formula, space group, system, method, remark, result
"F-Si(100) surface (2×1, 1 F on each dimer atom)", -, "etch step (*O)2(*SiF)SiF + HF(g) → (*O)(*SiF)SiF2 + *OH (HF breaking the Si-O back bond; O inserted in two of its back bonds), 1.18 nm² supercell", HSE06-D3(BJ)//r2SCAN+rVV10 with a CCSD(T) cluster correction, r2SCAN+rVV10 missed its lab check on barriers, E_a (from the adsorbed state) 1.02 eV; E(TS) − E(separated reactants) 0.79 eV; reverse activation energy 1.18 eV; ΔE‡_overall (maximum of E_j − E_i with state j after state i) 1.02 eV
SiH3(NiPr2) adsorbate on a hydroxylated α-Al2O3(0001) surface with a bridging OH coverage of 15.3 per nm², -, molecularly adsorbed at 0.73 per nm², RPBE-D3//r2SCAN+rVV10, not checked against measurements, E_ads (negative for stable adsorption) -0.73 eV
amorphous InGaZnO4 of low density (5.53 g/cm³), -, "Ga atom (bonded to 4 O; 3.37 Å from the defect) at interstitial H (charge -1; as a hydroxyl; nearest metals Ga at 2.4 Å, Zn at 2.5 Å, In at 3.1 Å, Ga at 3.4 Å and Zn at 3.6 Å)", r2SCAN meta-GGA, "such values missed their lab check; a learned potential made the glass; metals trap two of the electrons, and in HSE06 such forms are almost never as stable as charge +1; includes a lasting rearrangement of the glass", ⁷¹Ga C_Q 15.5 MHz; electric field gradient asymmetry parameter 0.75
baddeleyite (O2Zr), -, "V_O, O site with CN = 3, q = +2, defect conc. 1E20/cm3, excl. free-carrier scattering, direction-averaged", HSE06 (partly with r2SCAN force constants) + T-matrix and Boltzmann transport, the same calculation in r2SCAN missed its lab check on dopants that give free carriers; the defect's scattering is probably a little low; the host's anharmonic force constants fit less well than usual; a lower structure may have been missed; this charge state may not be the stable one, phonon thermal conductivity at 200 K 14.3 W/(m K); phonon thermal conductivity at 400 K 7.35 W/(m K); phonon thermal conductivity at 600 K 5.25 W/(m K)
H interstitial in amorphous In-Zn-O (In:Zn = 1:5), -, "150-atom supercell, sample 1", HISS + transition-state theory with r2SCAN prefactors, "a learned potential made the glass; the activation energy is too high, to judge by measurements", "activation energy of the defect diffusion coefficient, charge +1, 100–400 °C 1.41 eV; lg(D_0 / cm² s⁻¹), charge state +1, Arrhenius fit over 100–400 °C -0.8"
amorphous SiO2, -, "one NO molecule, at one cell's lowest site, centred 3.02 Å from the nearest atom of the undisturbed glass, closest contact N to O 2.86 Å, at rest", r2SCAN+rVV10, a learned potential made the glass; the search can miss sites where the gas takes an electron or reacts, highest harmonic vibrational wavenumber of the guest in the rigid glass 1970 1/cm; rigid-host harmonic frequency ω of guest mode 2 (in descending order of frequency) 160 1/cm; 3rd largest harmonic wavenumber of the guest species with the host immobilized 110 1/cm; 4th highest harmonic frequency of the guest (host atoms fixed) 90 1/cm; 5th highest harmonic frequency of the guest (host atoms fixed) 60 1/cm; 6th highest harmonic frequency of the guest (host atoms fixed) 50 1/cm
Cu4Si4Y3, #71, r2SCAN-optimized geometry with lattice parameters a < b < c, r2SCAN meta-GGA, -, Fermi velocity averaged over the Fermi surface 6.07 ×10⁵ m/s
two-atom system of uncharged As and Ba in free space, -, "lowest electronic state found, head-on collision, vs. center-of-mass energy", scalar-relativistic PBE0, not checked against measurements, r_min(E = 1 eV) 2.090 Å; r_min(E = 3 eV) 1.979 Å; r_min(E = 10 eV) 1.766 Å; r_min(E = 30 eV) 1.509 Å; r_min(E = 100 eV) 1.201 Å; r_min(E = 300 eV) 0.925 Å
Mo, #229, "interstitial N paired with interstitial O, supercell of 108 sites, d(N–O) = 2.52 Å, 2 host neighbors in common, CN(N–Mo) = 6, CN(O–Mo) = 4", r2SCAN meta-GGA, -, relaxation volume difference ΔΩ_rel (pair minus sum of isolated defects) 0.5 Å³; largest shift in position of any host atom 0.36 Å; q_Bader(N) -1.48 e; nearest N–Mo separation 1.93 Å; q_Bader(O) -1.22 e; nearest O–Mo separation 1.96 Å
CH3CH(CH3)NH(a) → CH3CH(CH3)N(a) + H(a) on NiAl(110)-Al/Ni, -, -, rev-vdW-DF2, -, "length of the breaking N-H bond in the transition state 1.42 Å; imaginary frequency of the transition state (magnitude, rigid slab) 1076 1/cm; net adsorbate charge at the transition state from Bader analysis -1.12 e; ΔE_ZPE‡ for the forward reaction -0.21 eV"
vapor-phase elimination of atomic I from SnFI to give SnF, -, -, r2SCAN-D4//ωB97X-D3(BJ), not checked against measurements, dissociation energy at 0 K 2.86 eV
Al2Mg, #141, -, TASK, not checked against measurements, areal ballistic conductance for transport normal to the (001) plane 0.806 ×10¹⁵ S/m²; areal ballistic conductance for transport normal to the (100) plane 0.907 ×10¹⁵ S/m²; areal ballistic conductance for transport normal to the (110) plane 0.939 ×10¹⁵ S/m²; areal ballistic conductance for transport normal to the (101) plane 0.904 ×10¹⁵ S/m²; areal ballistic conductance for transport normal to the (111) plane 0.937 ×10¹⁵ S/m²; orientation-averaged ballistic conductance per unit area 0.886 ×10¹⁵ S/m²
a-In–Ga–Zn–O with cation ratio In:Ga:Zn = 1:1:2, -, "Zn atom (bonded to 4 O at 1.88 to 2.06 Å), defect-free quenched configuration #1", r2SCAN meta-GGA, such values missed their lab check; a learned potential made the glass, ⁶⁷Zn NQCC (C_Q) 23.5 MHz; electric field gradient asymmetry parameter 0.80
Cu, #225, substitutional La atom, r2SCAN meta-GGA, -, relaxation volume in a 216-site supercell 23.4 Å³; shortest defect–Cu distance 2.73 Å; Bader net charge of the lanthanum atom forming the defect 1.11 e
step in which adsorbed CHCHCHCHCCHC and adsorbed O react to give adsorbed CCHCHCHCCHC and adsorbed OH on Ru(10-11), -, -, r2SCAN+rVV10//rev-vdW-DF2, not checked against measurements, "surface reaction energy ΔE, each adsorbate in its own cell -0.19 eV"
4H-CSi, -, "F at the C position, 4H stacking, hexagonal C position, Q = -1, F relaxed off-centre, free-carrier scattering not included, orientation-averaged", r2SCAN + T-matrix and Boltzmann transport, this method missed its lab check on dopants that give free carriers; the defect's scattering is probably a little low, "lattice thermal conductivity κ_L (300 K, 1e17 defects/cm³) 427 W/(m K); phonon heat conductivity for 1 × 10¹⁸ defects per cubic centimetre at 300 K 410 W/(m K); lattice thermal conductivity at 300 K for a defect concentration of 1 × 10¹⁹ cm⁻³ 319 W/(m K); lattice thermal conductivity (LTC) with 1 × 10^20 defects/cm^3 at T = 300 K 165 W/(m K)"
AlRu, #221, "Cu at the Ru position, chemical potentials bounded by the elemental phases or spontaneous vacancy formation, competing compounds not considered", optB86b-vdW on r2SCAN geometries, not checked against measurements, "Cu impurity formation energy in the Ru-rich limit, referenced to bulk Cu 0.23 eV; Cu impurity formation energy in the Al-rich limit, referenced to bulk Cu -1.03 eV"
"hydroxylated monoclinic HfO2(-111) surface (2.3 terminal OH/nm², 2.3 bridging OH/nm²)", -, "Hf atom (in C6H16HfN2; bonded to 2 N, and to 3 O of the surface) of the adsorbed product of the step O-H* + O-Hf(NEtMe)3* → (O)2Hf(NEtMe)2* + HNEtMe (earlier: Hf(NEtMe)4 binds at O-H and loses NEtMe as HNEtMe), adsorbed at a surface density of 0.76 × 10¹⁴ per cm²", HSE06 ΔSCF on r2SCAN+rVV10 geometries, "its lab check passed, but had no case like this; the product may have lower forms; less sure for a transition metal in a compound", Hf 4f7/2 CLS relative to the substrate component -0.76 eV
gaseous AlH2(tBu)⁺, -, "doublet, cation of: (tert-butyl)dihydridoaluminium", ωB97X-D3(BJ), -, energy of zero-point vibrations 3.619 eV
reaction 7/3 AlH3(N(CH3)3)(g) + 1/3 [CuI]3(g) → CuAl2(s) + 1/3 AlI3(g) + 7/3 N(CH3)3(g) + 7/2 H2(g), -, -, optB88-vdW//rev-vdW-DF2, "this method missed its lab check, putting depositions too far uphill", "reaction energy without zero-point or thermal corrections -0.80 eV; thermodynamic driving force as ΔG of reaction at 200 °C, each gas at 1 bar -2.86 eV; thermodynamic driving force as ΔG of reaction at 300 °C, each gas at 1 bar -3.26 eV; thermodynamic driving force as ΔG of reaction at 400 °C, each gas at 1 bar -3.66 eV"
vapor-phase elimination of atomic Cl from SiCl3(OH) to give SiCl2(OH), -, -, ωB97M-V//ωB97X-D3(BJ), not checked against measurements, dissociation energy at 0 K 4.87 eV
polar orthorhombic (Pca21) ZrO2 with Mg on 3.12% of the cation sites and Ta on 6.25% of the cation sites, -, "stress-free, one quasi-random Zr29Ta2MgO64 cell", HSE06 hybrid DFT, not checked against measurements, a-axis length 5.261 Å; unit-cell parameter b 5.041 Å; unit-cell dimension along the c axis 5.072 Å
excess Cd atom in non-crystalline Al2O3, -, "q = +2, E_F = E_g/2 above the VBM, average of the lowest-energy sites of all cells", DD-PBE0 on r2SCAN geometries, not checked against measurements; a learned potential made the glass, solution energy (atomic Cd reference) -0.53 eV
NiSi, #62, "unsupported 0.84-nm-thick nanosheet with (001) faces, made, 12-atomic-layer slab, both surfaces Si-terminated, unrelaxed spacing of 0.59 Å to the subsurface Ni layer, ordered H adlayer (5.9 atoms/nm²) on the top surface, T = 300 K, transport along [010]", PBEsol on rescaled r2SCAN geometries, not checked against measurements, ballistic Landauer conductance per unit width at μ − E_F = -0.2 eV 5.87 G₀/nm; ballistic Landauer conductance per unit width at μ − E_F = -0.1 eV 6.40 G₀/nm; ballistic Landauer conductance per unit width at μ − E_F = +0.1 eV 5.54 G₀/nm; ballistic Landauer conductance per unit width at μ − E_F = +0.2 eV 5.31 G₀/nm
the second transition state in the aqueous cleavage of the Si-O bond of Si(OH)2-O in the ring Si(OH)2O(Si(OH)2O)2 (a cluster model of strained SiO2) by H3PO4, -, "3 further explicit waters, etchant at 1 mol/L, associative path; at this point: Si-O breaks and 3 H transfers", B3LYP-D4/C-PCM, -, Si–O distance to the leaving group 2.063 Å; magnitude of the imaginary wavenumber 782 1/cm
reaction Mo((CH3)3CN)2(N(CH3)2)(NH2)* → Mo((CH3)3CN)2(HN(CH3)2)(NH)* on Mo/N-terminated β-Mo2N(001), -, -, harmonic transition-state theory on RPBE//rev-vdW-DF2, -, log10 of the forward rate constant in s⁻¹ at 200 °C -2.2; log10 of the forward rate constant in s⁻¹ at 300 °C 0.7; log10 of the forward rate constant in s⁻¹ at 400 °C 2.7; log10 of the reverse rate constant in s⁻¹ at 300 °C 10.3
NiAs-type BiPt, -, "monocrystalline, zero surface specularity, mean over crystallographic orientations", r2SCAN + a Boltzmann size-effect model, not checked against measurements; its bulk resistivity comes from a calculation that missed its lab check, 295 K resistivity of a 5 nm-thick film 21.5 μΩ-cm; 295 K resistivity of a 10 nm-thick film 16.6 μΩ-cm; 295 K resistivity of a 20 nm-thick film 14.0 μΩ-cm; 295 K resistivity of a 50 nm-thick film 12.5 μΩ-cm
W, #229, H interstitial migration, r2SCAN meta-GGA, this method missed its lab check on activation energies, classical energy barrier to three-dimensional migration (no ZPE) 0.22 eV; ZPE-corrected migration barrier for 3D diffusion 0.18 eV
exchange reaction Ga(CH3)3(g) + Zn(C2H5)2(g) → Ga(C2H5)(CH3)2(g) + Zn(C2H5)(CH3)(g), -, -, ωB97X-D3(BJ), -, "reaction entropy ΔS_r (298 K, 1 bar) 13.7 J/(mol K); change in zero-point energy on reaction -0.4 kJ/mol"
gas-phase reaction Al(CH3CH(CH3)O)(C2H5)2 → Al(C2H5)2(CH3) + CH3CHO, -, -, optB88-vdW//PBE0-D3(BJ), not checked against measurements, "heat of reaction, ΔH, at 298 K 171.6 kJ/mol"
gaseous YCp2(OtBu), -, -, PBE0-D3(BJ), -, "shortest Y-C distance, centre to ligand 2.635 Å; largest Y-C separation between central Y and a ligand C 2.655 Å; R(Y-O), central atom-ligand 2.013 Å; intrinsic atomic orbital partial charge on the central yttrium 1.29 e; Bader charge of the central Y atom 2.04 e"
Ta, #229, "crystal surface cut parallel to the (9 9 -2) plane, miscut from (110), without reconstruction", LDA on rescaled PBEsol geometries, not checked against measurements, work function 4.69 eV